Simulation summary

formula	symmetry	system	method	remark	result
HfO2 with an interfacial layer of SiO2 on Si0.75Ge0.25(001) strained to match silicon	-	O atom (bonded to 2 Si at 1.67 to 1.69 Å and 1 Hf at 2.49 Å; 0.6 Å into the amorphous SiO2 from the SiO2/HfO2 interface nearest the channel's lower face) in a stack	HSE06 hybrid DFT	one small model of the interface; the alloy is an ordered stand-in	ground-state IAO charge of O -0.91 e
isolated system of one neutral scandium atom and one neutral palladium atom	-	interaction energy as a fraction of the bare internuclear repulsion, lowest state identified	scalar-relativistic r²SCAN	not checked against measurements	screening function at an interatomic distance of 1.2 Å 0.00356; screening function at an interatomic distance of 1.3 Å 0.00227; screening function at an interatomic distance of 1.4 Å 0.00135; screening function at an interatomic distance of 1.5 Å 0.000709; screening function at an interatomic distance of 1.6 Å 0.000271; screening function at an interatomic distance of 1.8 Å -0.000222
surface reaction SiH4_ads → SiH3_ads + H_ads on Mo(110) with 7.1 × 10¹⁴ cm⁻² of preadsorbed F	-	supercell area of 1.12 nm²	r²SCAN+rVV10//rev-vdW-DF2	not checked against measurements; the layer rearranges into a higher form than its reference, and a lower one may exist; an adsorbed state may be short-lived; it may split as it lands	surface reaction energy ΔE, each adsorbate in its own cell -0.18 eV
single W self-adatom on W(110) under 1.5% biaxial tension	-	-	DFT (PBEsol)	not checked against measurements	E_a for hopping along the fast-diffusion direction 0.982 eV
diamond-cubic Ge	-	rhenium at a substitutional site (Re_Ge), total magnetic moment 1 μB for q = 0 and 0 μB for q = -1	HSE06 hybrid DFT	such energies were too low in their lab check	vertical optical emission energy, conduction band to defect, charge 0 before capture 0.62 eV; E_opt (vertical), electron photoionization to the conduction band from charge -1 0.72 eV; vertical emission energy for radiative hole capture at charge state -1 0.07 eV; vertical optical ionization energy, hole to the valence band, initial charge state 0 0.17 eV
gas-phase reaction GeMe3(CF3) → GeMe3 + CF3	-	-	a collision-limit estimate on PBE0-D3(BJ)	not checked against measurements	upper limit of log10 k∞ (k∞ in s⁻¹) at 200 °C -16.6; upper limit of log10 k∞ (k∞ in s⁻¹) at 300 °C -10.3; upper limit of log10 k∞ (k∞ in s⁻¹) at 400 °C -5.9
freestanding Hf0.5Zr0.5O2 membrane with (110) faces and 6 cation layers, derived from the tetragonal P42/nmc polymorph	-	indices in the a, b, c = 3.6, 3.6, 5.2 Å setting, Hf/Zr alternating plane by plane, after adsorption of 1 H2O per side per 26 Å² cell	r²SCAN on r²SCAN+rVV10 geometries	not checked against measurements	energy of the uncleaved crystal above the bulk monoclinic phase (space group P21/c) 114.1 meV per cation
hexagonal GaN	-	silicon–iron complex (Si_Ga–Fe_Ga), charge +1, C1 symmetry, local vibrational mode: the 4th highest of 7, mainly a stretch of N-Si	r2SCAN meta-GGA	may lie within the host's longitudinal optical band	ν_harm 762 1/cm; harmonic vibrational frequency with silicon-30 substituted for the defect's silicon-28 atom 758 1/cm
gas-phase dissociative electron attachment e⁻ + B(vinyl) → B⁻ + C2H3	-	-	CCSD(T)//ωB97X-D3(BJ)	not checked against measurements	reaction threshold energy from thermochemistry at 0 K 3.96 eV
amorphous InGaZnO4 (cooled at 3 K/ps)	-	O atom (bonded to 1 In, 1 Ga and 1 Zn; to 2 In and 1 Ga without the defect; 2.09 Å from the defect) at an O vacancy holding two H (charge +2; as one H on metal and a hydroxyl; the missing O was bonded to 2 In and 1 Zn; nearest metals In at 2.1 Å, Zn at 2.1 Å, In at 2.2 Å, Ga at 2.9 Å and Zn at 3.4 Å)	r2SCAN meta-GGA	such values missed their lab check; a learned potential made the glass	¹⁷O quadrupole coupling constant (C_Q) 3.34 MHz; asymmetry parameter η of the electric field gradient tensor 0.64
gas-phase dissociative ionization e⁻ + GeMe3(NEt2) → GeMe3⁺ + NEt2 + 2 e⁻	-	-	B2GP-PLYP-D3(BJ)//ωB97X-D3(BJ)	not checked against measurements	reaction threshold energy from thermochemistry at 0 K 9.50 eV
gas-phase ion-pair formation e⁻ + AlMe(NEtMe) → Al(NEtMe)⁺ + CH3⁻ + e⁻	-	-	r²SCAN-D4//ωB97X-D3(BJ)	not checked against measurements	reaction threshold energy from thermochemistry at 0 K 9.50 eV
the reaction Me-amd* → CH3NC(CH3)NCH2* + H* on Ni/Si-terminated NiSi(111)	-	Me-amd: N,N'-dimethylacetamidinate	rev-vdW-DF2	not checked against measurements	surface reaction energy ΔE, each adsorbate in its own cell -0.11 eV
SiH4 adsorbed on a bare TaC(100) slab	-	coverage 0.78 × 10¹⁴ cm⁻², molecular state	rev-vdW-DF2	-	length of the shortest adsorbate-to-surface H-Ta bond 1.97 Å
Fe	Im-3m, #229	diffusion of interstitial nitrogen, FM	r²SCAN + harmonic transition-state theory on rescaled RPBE geometries and vibrations	the same calculation in RPBE missed its lab check on diffusivities; this functional tends to overestimate metals' moments	log10 diffusivity (m²/s, T = 100 °C) -19.9; log10 diffusivity (m²/s, T = 400 °C) -14.2; log10 diffusivity (m²/s, T = 800 °C) -11.5; apparent activation energy of the diffusion coefficient at 400 °C 0.96 eV; log₁₀ of the diffusivity prefactor in m²/s at 400 °C -7.0
amorphous mixed oxide of indium, gallium and zinc in the atomic proportions 2:1:1	-	In atom (bonded to 6 O; to 5 O without the defect; 3.74 Å from the defect) at interstitial H (charge -1; as H on metal; nearest metals Zn at 1.7 Å, In at 1.9 Å, In at 2.6 Å, Zn at 2.7 Å and In at 3.0 Å)	r2SCAN meta-GGA	not checked against measurements; a learned potential made the glass; usually not the lowest form at this charge; without the cell's charged background, about 0.2 eV higher per unit of positive charge; with the core hole its sign may differ	initial-state In 1s core-level shift (CLS) from the mean In binding energy in the defect-free film -0.25 eV; initial-state In 1s core-level binding energy shift relative to the same atom in the defect-free structure -0.39 eV